Calculations on SrZnV₂O₇ (#14) with r²SCAN yield a density of 4.14 g/cm^3, an energy above the lowest-energy combination of other phases of -4 meV per atom and a cohesive energy Ec of 5.60 eV atom⁻¹.